Simulation summary

compound & space group & functional & remark & K0 [GPa] & experiment \\
\hline
InV3 & Cmmm & SevenNet-l3i5 (machine-learned potential) & doubtful: the cell is unstable against strain in DFT & 168 & - \\
Ti2TaWC4 & P2/m & PET-OMat-S (machine-learned potential) & - & 285 & - \\
Ag2MgGeS4 & I-4 & MACE-MPA-0 (machine-learned potential) & - & 52 & - \\
Al2AsSb & P3m1 & LDA & - & 63 & - \\
Al3CuRu2W2 & P4mm & PBEsol & - & 185 & - \\
PtCo3Fe2 & P4mm & PBEsol & doubtful: it relaxed to a cell whose proportions differ from the given one's by over 8% & 227 & - \\
HfTiCN & Pmma & PET-MAD-S 1.6 (machine-learned potential) & - & 242 & - \\
IrLa2CaBa & P4/mmm & optB88-vdW & - & 46 & - \\
SnGaIO6 & P312 & PBEsol & - & 100 & - \\
Al2NP & R3m & LDA & - & 115 & - \\
Nb6SnBi & Pm-3 & r2SCAN & - & 169 & - \\
ZnSn2Mg3O6 & Pm & r²SCAN+rVV10 & - & 114 & - \\
rock-salt thallium monochloride & Fm-3m & LDA & - & 30 & TlCl (cubic, Pm-3m): bulk modulus 23.6 GPa (single crystal, 293 K, from single-crystal elastic constants) \\
SrCuFeB2 & I-4m2 & PBEsol & - & 85 & - \\
AgSc2Cd & P4/mmm & PET-OMat-S (machine-learned potential) & - & 70 & - \\
ScTlS2 & R-3m & PBEsol & - & 58 & - \\
MgZn3S2Te2 & R3m & LDA & - & 59 & - \\
SnGeSi4 & Imm2 & PBEsol & - & 77 & - \\
ThMgIBr5 & Cm & rVV10 & - & 13 & - \\
NaCsS & R-3m & PET-OMAD-S (machine-learned potential) & - & 13 & - \\
AlSc2O & P63/mmc & HSE12s & - & 119 & - \\
W2MoNi & P4/mmm & PET-OMat-S (machine-learned potential) & - & 261 & - \\
GaTlO2Cl2 & C2/c & MACE-MPA-0+D3(BJ) (machine-learned potential) & - & 32 & - \\
Hf3S5Te & R3 & PET-OMat-S+D3(BJ) (machine-learned potential) & - & 34 & - \\
GaCuGe & F-43m & LDA & - & 105 & - \\
InNbMg2 & P4/mmm & PBEsol & - & 85 & - \\
Ag2MgTe2 & P-3m1 & vdW-DF3-opt2 & - & 53 & - \\
Mo2Ti & Fd-3m & PBEsol & - & 210 & - \\
Al2In3P5 & R3m & PET-OMat-S (machine-learned potential) & - & 67 & - \\
Mo2RuNi & Pmmm & PBEsol & - & 281 & - \\
Cu2AgNi & P2/m & PET-OMat-S (machine-learned potential) & - & 141 & - \\
AgAuGa2Se4 & I-4 & PET-OMat-S (machine-learned potential) & - & 54 & - \\